a-In₂O₃, In atom (bonded to 6 O; 3.76 Å from the defect) at an O vacancy holding one H (charge +1; as H on metal; the missing O was bonded to 4 In; nearest metals In at 1.9 Å, In at 2.2 Å, In at 2.3 Å, In at 2.5 Å and In at 3.7 Å)
functional: r²SCAN
remark: such values missed their lab check, which had only other elements; a learned potential made the glass
¹¹⁵In NMR quadrupolar coupling parameter C_Q: 151 MHz
quadrupolar asymmetry parameter ηQ: 0.20

amorphous oxide with a metal composition of In:Ga:Zn = 3:1:1, In atom (neighbours O at 2.06, 2.10, 2.13 and 2.17 Å; H at 1.85 Å; nearest metal Ga at 3.10 Å; 1.85 Å from the defect) at an O vacancy holding one H (charge +1; as H on metal; the missing O was bonded to 2 In and 1 Zn; nearest metals In at 1.9 Å, In at 2.2 Å, Zn at 3.0 Å, Ga at 3.2 Å and In at 3.7 Å)
functional: r²SCAN
remark: such values missed their lab check, which had only other elements; a learned potential made the glass; includes a lasting rearrangement of the glass
¹¹⁵In NMR quadrupolar coupling parameter C_Q: 131 MHz
quadrupolar asymmetry parameter ηQ: 0.82

a-InGaZnO₄, In atom (bonded to 5 O and 1 H; to 5 O without the defect; 2.24 Å from the defect) at an O vacancy holding one H (charge -1; as H on metal; the missing O was bonded to 2 Ga and 1 Zn; nearest metals In at 2.0 Å, In at 2.1 Å, In at 2.4 Å, Ga at 2.8 Å and Ga at 3.5 Å)
functional: LAK on r2SCAN geometries
remark: such values missed their lab check, which had only other elements; a learned potential made the glass; it may ionize in a larger cell; metals trap two of the electrons, and in HSE06 such forms are almost never as stable as charge +1
¹¹⁵In NMR quadrupolar coupling parameter C_Q: -166 MHz

amorphous oxide with a metal composition of In:Ga:Zn = 10:1:1, In atom (neighbours O at 2.03, 2.10, 2.19 and 2.31 Å; H at 1.85 Å; nearest metal Ga at 3.16 Å; 1.85 Å from the defect) at an O vacancy holding one H (charge +1; as H on metal; the missing O was bonded to 4 In; nearest metals In at 2.0 Å, In at 2.3 Å, In at 2.6 Å, In at 2.7 Å and Ga at 3.4 Å)
functional: HSE06 on r2SCAN geometries
remark: such values missed their lab check, which had only other elements; a learned potential made the glass
¹¹⁵In NMR quadrupolar coupling parameter C_Q: -287 MHz
quadrupolar asymmetry parameter ηQ: 0.37

amorphous oxide with a metal composition of In:Ga:Zn = 1:1:4, In atom (bonded to 5 O at 1.99 to 2.41 Å), defect-free, melt-quenched sample 3
functional: r2SCAN with semicore states
remark: such values missed their lab check, which had only other elements; a learned potential made the glass; the sign means little, as η is near 1
¹¹⁵In NMR quadrupolar coupling parameter C_Q: 347 MHz

amorphous In-Ga-Zn oxide (In:Ga:Zn = 4:2:3), In atom (bonded to 6 O at 2.16 to 2.25 Å), defect-free, quenched sample 5
functional: LAK on r2SCAN geometries
remark: such values missed their lab check, which had only other elements; a learned potential made the glass
¹¹⁵In NMR quadrupolar coupling parameter C_Q: -87 MHz

amorphous indium gallium oxide with an atomic In:Ga ratio of 1:1, In atom (bonded to 5 O at 2.06 to 2.17 Å), defect-free, melt-quenched sample 1
functional: r²SCAN
remark: such values missed their lab check, which had only other elements; a learned potential made the glass; the sign means little, as η is near 1
¹¹⁵In NMR quadrupolar coupling parameter C_Q: -213 MHz
quadrupolar asymmetry parameter ηQ: 0.98

amorphous In-Ga-Zn oxide (In:Ga:Zn = 1:2:1), In atom (bonded to 5 O at 2.01 to 2.23 Å), defect-free, quenched sample 4
functional: LAK on r2SCAN geometries
remark: such values missed their lab check, which had only other elements; a learned potential made the glass
¹¹⁵In NMR quadrupolar coupling parameter C_Q: -265 MHz

amorphous indium zinc oxide with an atomic In:Zn ratio of 5:1, In atom (bonded to 6 O at 2.06 to 2.33 Å), defect-free, melt-quenched sample 2
functional: HSE06 on r2SCAN geometries
remark: such values missed their lab check, which had only other elements; a learned potential made the glass
¹¹⁵In NMR quadrupolar coupling parameter C_Q: 232 MHz

amorphous oxide with a metal composition of In:Ga:Zn = 2:3:1, In atom (bonded to 5 O at 2.07 to 2.29 Å), defect-free, melt-quenched sample 1
functional: LAK on r2SCAN geometries
remark: such values missed their lab check, which had only other elements; a learned potential made the glass
¹¹⁵In NMR quadrupolar coupling parameter C_Q: -125 MHz

amorphous oxide with a metal composition of In:Ga:Zn = 2:1:3, In atom (bonded to 5 O; 3.25 Å from the defect) at interstitial H (charge +1; as a hydroxyl; nearest metals In at 2.3 Å, Zn at 2.5 Å, In at 2.6 Å, Zn at 3.0 Å and In at 3.1 Å)
functional: r²SCAN
remark: such values missed their lab check, which had only other elements; a learned potential made the glass
¹¹⁵In NMR quadrupolar coupling parameter C_Q: -165 MHz
quadrupolar asymmetry parameter ηQ: 0.59

amorphous oxide with a metal composition of In:Ga:Zn = 3:2:1, In atom (with a share of the trapped electrons; neighbours O at 2.08, 2.20 and 2.32 Å; nearest metal In at 3.14 Å; 1.65 Å from the defect) at an O vacancy (charge 0; the missing O was bonded to 2 In and 1 Ga; nearest metals In at 1.7 Å, In at 1.8 Å, Ga at 2.4 Å, In at 3.0 Å and Ga at 3.4 Å)
functional: HSE06 on r2SCAN geometries
remark: such values missed their lab check, which had only other elements; a learned potential made the glass
¹¹⁵In NMR quadrupolar coupling parameter C_Q: -356 MHz
quadrupolar asymmetry parameter ηQ: 0.87

amorphous indium zinc oxide with an atomic In:Zn ratio of 1:1, In atom (bonded to 6 O at 2.12 to 2.33 Å), defect-free, melt-quenched sample 1
functional: LAK on r2SCAN geometries
remark: such values missed their lab check, which had only other elements; a learned potential made the glass
¹¹⁵In NMR quadrupolar coupling parameter C_Q: 205 MHz

amorphous oxide with a metal composition of In:Ga:Zn = 3:1:2, In atom (with a share of the trapped electrons; neighbours O at 2.10, 2.12, 2.29 and 2.55 Å; nearest metal In at 2.84 Å; 2.72 Å from the defect) at interstitial H (charge -1; as a hydroxyl; nearest metals Ga at 2.4 Å, In at 2.6 Å, Zn at 2.7 Å, In at 2.7 Å and In at 2.9 Å)
functional: LAK on r2SCAN geometries
remark: such values missed their lab check, which had only other elements; a learned potential made the glass; metals trap two of the electrons, and in HSE06 such forms are almost never as stable as charge +1; includes a lasting rearrangement of the glass
¹¹⁵In NMR quadrupolar coupling parameter C_Q: 324 MHz
quadrupolar asymmetry parameter ηQ: 0.67

amorphous oxide with a metal composition of In:Ga:Zn = 2:1:2, In atom (bonded to 6 O; 2.96 Å from the defect) at an O vacancy holding two H (charge +2; as one H on metal and a hydroxyl; the missing O was bonded to 2 In, 1 Ga and 1 Zn; nearest metals Zn at 1.9 Å, In at 2.2 Å, Ga at 2.4 Å, In at 2.6 Å and Zn at 3.2 Å)
functional: HSE06 on r2SCAN geometries
remark: such values missed their lab check, which had only other elements; a learned potential made the glass
¹¹⁵In NMR quadrupolar coupling parameter C_Q: 152 MHz

amorphous indium zinc oxide with an atomic In:Zn ratio of 2:1, In atom (bonded to 6 O at 2.14 to 2.21 Å), defect-free, melt-quenched sample 1
functional: r2SCAN with semicore states
remark: such values missed their lab check, which had only other elements; a learned potential made the glass
¹¹⁵In NMR quadrupolar coupling parameter C_Q: -84 MHz

amorphous oxide with a metal composition of In:Ga:Zn = 1:3:2, In atom (bonded to 6 O at 2.10 to 2.40 Å), defect-free, melt-quenched sample 3
functional: r2SCAN with semicore states
remark: such values missed their lab check, which had only other elements; a learned potential made the glass
¹¹⁵In NMR quadrupolar coupling parameter C_Q: -186 MHz

amorphous In-Ga oxide (In:Ga = 1:5), In atom (bonded to 5 O; 2.95 Å from the defect) at an O vacancy holding two H (charge 0; as two H on metals; the missing O was bonded to 3 Ga; nearest metals Ga at 2.0 Å, Ga at 2.0 Å, Ga at 2.5 Å, Ga at 3.2 Å and Ga at 3.6 Å)
functional: LAK on r2SCAN geometries
remark: such values missed their lab check, which had only other elements; a learned potential made the glass
¹¹⁵In NMR quadrupolar coupling parameter C_Q: 250 MHz

amorphous In-Ga-Zn oxide (In:Ga:Zn = 4:1:1), In atom (bonded to 6 O; to 5 O without the defect; 2.18 Å from the defect) at an O vacancy (charge +2; the missing O was bonded to 4 In; nearest metals In at 2.2 Å, In at 2.2 Å, In at 2.7 Å, In at 3.4 Å and In at 3.7 Å)
functional: LAK on r2SCAN geometries
remark: such values missed their lab check, which had only other elements; a learned potential made the glass; includes a lasting rearrangement of the glass
¹¹⁵In NMR quadrupolar coupling parameter C_Q: 255 MHz

amorphous indium zinc oxide with an atomic In:Zn ratio of 1:2, In atom (bonded to 6 O; 3.76 Å from the defect) at an O vacancy holding one H (charge -1; as H on metal; the missing O was bonded to 4 In; nearest metals In at 1.9 Å, In at 2.2 Å, In at 2.3 Å, In at 2.7 Å and Zn at 2.9 Å)
functional: LAK on r2SCAN geometries
remark: such values missed their lab check, which had only other elements; a learned potential made the glass; it may ionize in a larger cell; metals trap two of the electrons, and in HSE06 such forms are almost never as stable as charge +1
¹¹⁵In NMR quadrupolar coupling parameter C_Q: 332 MHz

amorphous oxide with a metal composition of In:Ga:Zn = 5:1:3, In atom (bonded to 6 O; 3.58 Å from the defect) at an O vacancy (charge 0; the missing O was bonded to 2 In, 1 Ga and 1 Zn; nearest metals Ga at 1.7 Å, Zn at 1.7 Å, In at 2.5 Å, In at 3.0 Å and Ga at 3.5 Å)
functional: LAK on r2SCAN geometries
remark: such values missed their lab check, which had only other elements; a learned potential made the glass
¹¹⁵In NMR quadrupolar coupling parameter C_Q: -277 MHz

amorphous oxide with a metal composition of In:Ga:Zn = 2:2:1, In atom (bonded to 5 O; 3.11 Å from the defect) at interstitial H (charge -1; as H on metal; nearest metals Ga at 1.6 Å, In at 2.7 Å, Zn at 2.8 Å, In at 3.1 Å and Ga at 3.5 Å)
functional: LAK on r2SCAN geometries
remark: such values missed their lab check, which had only other elements; a learned potential made the glass; usually not the lowest form at this charge; includes a lasting rearrangement of the glass
¹¹⁵In NMR quadrupolar coupling parameter C_Q: 156 MHz

amorphous indium gallium oxide with an atomic In:Ga ratio of 2:1, In atom (bonded to 6 O; 3.24 Å from the defect) at interstitial H (charge -1; as H on metal; nearest metals In at 1.8 Å, In at 2.2 Å, In at 2.5 Å, In at 3.0 Å and In at 3.2 Å)
functional: LAK on r2SCAN geometries
remark: such values missed their lab check, which had only other elements; a learned potential made the glass; usually not the lowest form at this charge; includes a lasting rearrangement of the glass; the sign means little, as η is near 1
¹¹⁵In NMR quadrupolar coupling parameter C_Q: 199 MHz